Calculated properties

cubic yttrium sesquioxide, F–Si defect pair (F$_{\mathrm{O}}$–Si$_{\mathrm{Y}}$), lowest-energy structure taken separately for each charge; HSE06 (remark: the supercell may bias an open shell's anisotropy; not checked against measurements); defect level E(0/-1) − E$_{v}$, hydrostatic strain with ΔV/V₀ = -1.5% 5.198 eV; defect level E(0/-1) − E$_{v}$, hydrostatic strain with ΔV/V₀ = +1.5% 4.971 eV; thermodynamic transition level 0/-1 above the valence band edge for -2% biaxial strain on (001), in the most stable defect orientation 5.157 eV; thermodynamic transition level 0/-1 above the valence band edge for +2% biaxial strain on (001), in the most stable defect orientation 4.818 eV; (0/-1) charge transition level above the VBM at -1% strain under uniaxial stress along [110], most favorable defect orientation 5.127 eV; (0/-1) charge transition level above the VBM at +1% strain under uniaxial stress along [110], most favorable defect orientation 5.065 eV
protolytic elimination of HI from Ti(CH$_{3}$O)$_{2}$I$_{2}$ + CH$_{3}$OH to form Ti(CH$_{3}$O)$_{3}$I in the gas phase; ωB97X-D3(BJ); ΔS$_{rxn}$ at 298 K and 1 bar -17.5 J/(mol K); zero-point energy correction to the reaction enthalpy -13.1 kJ/mol
amorphous SiO2 with 4.1 Si-CH3 per nm², one impact of a neutral 15 eV Ar atom, incident along the normal, aimed at a point 0.1 Å from the highest Si atom, on a line that passes 1.28 Å from H 1.7 Å above the top and 1.40 Å from C 0.8 Å above the top, slab at 0 K, depths below the host's highest atom, negative above it; r2SCAN molecular dynamics (remark: the total energy wasn't well conserved; one trajectory, not a mean; a learned potential made the glass); PE gain (t = 196 fs) 6.14 eV; PE gain (t = 519.7 fs) 3.23 eV
GaF$_{3}$(01-12) at its fivefold site, reaction Ga* + 3 F* + 2 THF(g) → Ga vacancy + GaF3(THF)2(g) at a top Ga atom (originally bonded to 5 F), cell area 2.01 nm²; r2SCAN+rVV10 (remark: not checked against measurements); total reaction energy per atom removed 2.36 eV
periclase (magnesium monoxide), Os atom occupying a Mg lattice site (Os$_{\mathrm{Mg}}$), defect charge of 0; r²SCAN (remark: such values missed their lab check); initial-state E$_{B}$(defective) − E$_{B}$(pristine) for O 1s, averaged over 6 atoms 2.2 Å from the defect center 0.47 eV
oxygen vacancy in amorphous In–Sn–Zn–O (In:Sn:Zn = 3:1:2), mean over sites, E$_{F}$ = E$_{CBM}$, vs. ½O$_{2}$; HISS (remark: a learned potential made the glass; not checked against measurements); formation energy at charge +2 3.23 eV
cubic gold dialuminide (AuAl$_{2}$) (Fm-3m), Bi diffusion via vacancies, substituting for Al, as a complex with a vacant Al site; r²SCAN (remark: not checked against measurements); binding energy of the solute–vacancy pair (positive values mean binding) 0.63 eV
free-standing (-111) slab of monoclinic (P21/c) Hf$_{0.5}$Zr$_{0.5}$O$_{2}$ with 6 cation layers, Hf and Zr in alternate planes, bare, doped with 1 N for O and 1 F for O per 44 Å² cell, dopants in the outermost cation layer; one-shot HSE06 on r2SCAN+rVV10 orbitals and geometries (remark: the same calculation in r2SCAN+rVV10 missed its lab check); energy of segregation from the center of the slab (negative if exothermic) -0.699 eV per N
BN (F-43m), interstitial B, charge 0, C2v symmetry, local vibrational mode: the 2nd highest of 3, mostly of atoms other than the defect's B; r²SCAN (remark: may lie within the host's longitudinal optical band); harmonic frequency 1368 cm^-1
Nb atom dissolved interstitially in amorphous Ni$_{50}$Ta$_{50}$, seeded in the largest open-volume sites and relaxed, site-averaged; PBEsol on r2SCAN geometries (remark: not checked against measurements; a learned potential made the glass; other atoms move most in some hops); insertion energy at the transition state of the easiest hop, with respect to bulk Nb 2.38 eV
[Pb(H$_{3}$SiO$_{4}$)(OH)(H$_{2}$O)$_{2}$] in water, seesaw, singlet, ligand bound by 1 O, protonated at O ×3; ligand, in any protonation state: silicate; ωB97M-V/SMD//B3LYP-D4 with no outer waters; WBI(Pb–O_ligand) 0.46; Pb-OH bond order (Wiberg) 0.50; minimum lead–water Wiberg bond index 0.18; largest Wiberg index between lead and any aqua ligand 0.19
cubic gallium monoarsenide, Ga–vacancy defect pair (Ga$_{\mathrm{As}}$–V$_{\mathrm{As}}$), spin state with total moment 1 μB for defect charge 0 and 0 μB for defect charge -1, metastable form of the defect at charge -1; r²SCAN (remark: such barriers missed their lab check, and real ones can be far lower); electron capture barrier E$_{b}$ (classical, CCD, initial charge state q = 0) 0.21 eV; Marcus barrier height for electron trapping at the defect with charge 0 0.23 eV; Marcus barrier for valence-band hole capture by the -1 charge state 0.07 eV